First-principles data

formula	space group	case	functional	calculated band gap [eV]
WNi2Al	Fm-3m	at 12 GPa	AM05	0.00